Simulation summary

[PET-MAD-S 1.6 (machine-learned potential)] ordered Sn0.5Ge0.5N (I-42d, #122): volume per atom = 14.4 Å³ per atom
[r²SCAN] ordered Al0.25Ga0.75P0.75As0.25 (R3m, #160): volume per atom = 20.9 Å³ per atom
[PBEsol] yttrium scandium indium telluride (YSc2In3Te6) (C2/m, #12): volume per atom = 30.1 Å³ per atom
[r2SCAN+D3(BJ)-ATM] Ge3Si2C (Imm2): volume per atom = 17.4 Å³ per atom
[PBEsol] ordered In0.8Al0.2Sb (R3m, #160): volume per atom = 33.5 Å³ per atom
[rSCAN] intermetallic Cu2Zn3 (P-3m1, #164): volume per atom = 14.2 Å³ per atom
[PBEsol] Ba4SeS2Te (Pmmm), +1.5% uniaxial strain along [001]: volume per atom = 35.5 Å³ per atom
[r²SCAN] Ga2InBAsP3 (Cm, #8): volume per atom = 19.8 Å³ per atom
[PBEsol] lutetium molybdenum nitride (LuMoN3) (Ama2, #40): volume per atom = 13.8 Å³ per atom
[HSE06] intermetallic PtNi5 (P-6m2, #187), +1.5% biaxial strain in the (0001) plane (remark: doubtful): volume per atom = 12.7 Å³ per atom
[SevenNet-l3i5 (machine-learned potential)] lithium lead fluoride (Li2PbF6) (P-31m, #162): volume per atom = 12.0 Å³ per atom
[r²SCAN] Li2Tl2SSe3 (C2): volume per atom = 26.4 Å³ per atom